## C49 TiSi2 (Cmcm), +4.5% shear strain between [100] and [010]
r2SCAN results
average DOS within approximately ±0.2 eV of the Fermi level: 0.236 states/eV per atom

## AuInSbCl (R3m), at 1.5 GPa
PBE results
average DOS within approximately ±0.2 eV of the Fermi level: 0.500 states/eV per atom
mean Fermi velocity ⟨vF⟩: 5.644 10⁵ m/s

## orthorhombic CoNiGeSi (Pmmm), at 3 GPa
LDA results
average DOS within approximately ±0.2 eV of the Fermi level: 0.567 states/eV per atom
mean Fermi velocity ⟨vF⟩: 4.694 10⁵ m/s

## rhombohedral Hf2CSi (R-3m), at 8 GPa
r2SCAN results
average DOS within approximately ±0.2 eV of the Fermi level: 0.300 states/eV per atom

## TiNb2Mo5 (Cm)
r2SCAN results
average DOS within approximately ±0.2 eV of the Fermi level: 0.656 states/eV per atom

## orthorhombic HfTa3Si4 (hafnium tantalum silicide) (Pmm2), at 5 GPa
PBE results
average DOS within approximately ±0.2 eV of the Fermi level: 0.427 states/eV per atom

## rhombohedral ZnPb intermetallic (R-3m)
optB86b-vdW results
average DOS within approximately ±0.2 eV of the Fermi level: 0.445 states/eV per atom
mean Fermi velocity ⟨vF⟩: 12.57 10⁵ m/s

## cubic Ta (Im-3m)
PBEsol results
average DOS within approximately ±0.2 eV of the Fermi level: 1.354 states/eV per atom
mean Fermi velocity ⟨vF⟩: 5.890 10⁵ m/s
free-carrier plasma energy averaged over all directions: 8.748 eV
direction-averaged ρλ: 4.274 10⁻¹⁶ Ω m²
measured: plasma energy 6.2 eV

## tetragonal VNbO4 (vanadium niobium oxide) (P-4m2), on the lattice of AlNbO4
PBEsol results
average DOS within approximately ±0.2 eV of the Fermi level: 0.291 states/eV per atom
electron spin polarization in an energy window around EF: 85.83 %
largest atomic spin magnetic moment: 1.693 μB

## hexagonal MnGa2SiO6 (P-6m2), on the lattice of MnGa2GeO6
PBEsol results
average DOS within approximately ±0.2 eV of the Fermi level: 0.121 states/eV per atom
electron spin polarization in an energy window around EF: 5.80 %
largest atomic spin magnetic moment: 3.972 μB

## hexagonal Au3Sn intermetallic (P-6m2), at 2.5 GPa
AM05 results
average DOS within approximately ±0.2 eV of the Fermi level: 0.313 states/eV per atom
mean Fermi velocity ⟨vF⟩: 11.39 10⁵ m/s

## tetragonal CrZrN2 (chromium zirconium nitride) (P4/mmm)
PBEsol results
average DOS within approximately ±0.2 eV of the Fermi level: 0.354 states/eV per atom
mean Fermi velocity ⟨vF⟩: 5.783 10⁵ m/s
electron spin polarization in an energy window around EF: 16.93 %
largest atomic spin magnetic moment: 2.674 μB

## rhombohedral SnTiC2 (tin titanium carbide) (R-3m), at 1.5 GPa
PBEsol results
average DOS within approximately ±0.2 eV of the Fermi level: 0.212 states/eV per atom
mean Fermi velocity ⟨vF⟩: 5.148 10⁵ m/s

## TiPdGe (P-62m), on the lattice of TiCoGe
PBE results
average DOS within approximately ±0.2 eV of the Fermi level: 0.561 states/eV per atom

## trigonal MnVAsSb (P3m1), at 4 GPa
PBEsol results
average DOS within approximately ±0.2 eV of the Fermi level: 0.824 states/eV per atom
mean Fermi velocity ⟨vF⟩: 2.291 10⁵ m/s
electron spin polarization in an energy window around EF: -15.15 %
largest atomic spin magnetic moment: 2.469 μB

## cubic Mn3HgTe4 (manganese mercury telluride) (P-43m), at 2 GPa
PW91 results
remark: doubtful
average DOS within approximately ±0.2 eV of the Fermi level: 0.388 states/eV per atom
electron spin polarization in an energy window around EF: -38.36 %

## zinc-blende MnTe, at 3 GPa
LDA results
average DOS within approximately ±0.2 eV of the Fermi level: 0.970 states/eV per atom
mean Fermi velocity ⟨vF⟩: 3.482 10⁵ m/s
electron spin polarization in an energy window around EF: -29.56 %
largest atomic spin magnetic moment: 3.673 μB
measured: MnTe (NiAs type, P63/mmc) at ambient pressure: ordered moment 5 μB (for Mn)

## monoclinic Co2PtNiSi4 (cobalt platinum nickel silicide) (Pm)
PBEsol results
average DOS within approximately ±0.2 eV of the Fermi level: 0.296 states/eV per atom

## A15 V3Ni, on the lattice of V3Pt
PBE results
average DOS within approximately ±0.2 eV of the Fermi level: 1.470 states/eV per atom
largest atomic spin magnetic moment: 0.000 μB

## YNi5 (P6/mmm), +3% biaxial strain in the (0001) plane
PBE results
average DOS within approximately ±0.2 eV of the Fermi level: 1.095 states/eV per atom
electron spin polarization in an energy window around EF: -20.79 %
largest atomic spin magnetic moment: 0.339 μB

## monoclinic RuCo2Cu intermetallic (C2/m), +1.2% uniaxial strain along [010]
PBEsol results
remark: not the ground state
average DOS within approximately ±0.2 eV of the Fermi level: 1.486 states/eV per atom
mean Fermi velocity ⟨vF⟩: 2.109 10⁵ m/s
electron spin polarization in an energy window around EF: -10.10 %
largest atomic spin magnetic moment: 1.126 μB
strain-induced change in total energy: 1.132 meV atom⁻¹
axial stress under uniaxial loading (tensile positive): 2.757 GPa

## tetragonal ScInAl2As4 (scandium indium aluminum arsenide) (P4/mmm)
PBEsol results
average DOS within approximately ±0.2 eV of the Fermi level: 0.308 states/eV per atom

## hexagonal Ag2In intermetallic (P63/mmc)
PBEsol results
average DOS within approximately ±0.2 eV of the Fermi level: 0.225 states/eV per atom

## cubic NaPt2 intermetallic (Fd-3m), on the lattice of NaAg2
vdW-DF-cx results
remark: doubtful
average DOS within approximately ±0.2 eV of the Fermi level: 0.494 states/eV per atom

## NbSe2 (niobium selenide), ultrathin sheet, +1.5% biaxial strain in its plane
r2SCAN results
average DOS within approximately ±0.2 eV of the Fermi level: 0.941 states/eV per atom
strain-induced change in total energy: 5.312 meV atom⁻¹
average in-plane stress (tensile positive): 1.838 N/m

## cubic TiPt intermetallic (Pm-3m), on the lattice of HfPt
LDA results
average DOS within approximately ±0.2 eV of the Fermi level: 1.544 states/eV per atom
mean Fermi velocity ⟨vF⟩: 3.603 10⁵ m/s

## InAlAsN (Pmm2), +1.5% biaxial strain in the (001) plane
PBE+D3 results
remark: doubtful: the k-mesh, or the interpolation on it, may be too coarse
average DOS within approximately ±0.2 eV of the Fermi level: 0.269 states/eV per atom

## SiGa (I-4m2), on the lattice of SiSn
AM05 results
average DOS within approximately ±0.2 eV of the Fermi level: 0.555 states/eV per atom
mean Fermi velocity ⟨vF⟩: 9.667 10⁵ m/s

## orthorhombic TiPdSi2 (titanium palladium silicide) (Pmn21), +1% uniaxial strain along [001], other dimensions held
PBE results
average DOS within approximately ±0.2 eV of the Fermi level: 0.416 states/eV per atom

## ordered NbSe0.5Te1.5, ultrathin sheet
PW91 results
average DOS within approximately ±0.2 eV of the Fermi level: 0.861 states/eV per atom

## GeSi3C4 (Pmm2), -3% biaxial strain in the (001) plane, other dimensions held
r2SCAN+rVV10 results
average DOS within approximately ±0.2 eV of the Fermi level: 0.184 states/eV per atom
strain-induced change in total energy: 25.35 meV atom⁻¹
average in-plane normal stress (+ tensile, − compressive): -12.65 GPa

## rhombohedral VNbCP (R3m)
BLYP results
average DOS within approximately ±0.2 eV of the Fermi level: 0.599 states/eV per atom
mean Fermi velocity ⟨vF⟩: 3.363 10⁵ m/s